Computed values

a shorted capacitor of wurtzite Al0.67Sc0.33N (0001) between Mo(110) electrodes, 8 cation planes thick, ordered alloy with zigzag chains of the rarer cation, bcc Mo strained to fit the film, abrupt single-domain model, polarized from bottom to top, with one N moved from the film's outermost layer into the electrode at the bottom interface, one per 83 Å², neutral cell
functional: r2SCAN+rVV10
remark: not checked against measurements
post-relaxation distance from the vacant lattice site to the closest Sc: 1.92 Å
post-relaxation distance from the vacant lattice site to the closest N: 2.86 Å
post-relaxation distance from the vacant lattice site to the closest Mo: 2.00 Å
post-relaxation distance from the vacant lattice site to the closest Al: 1.68 Å
equilibrium distance from the moved N to the nearest Mo: 2.00 Å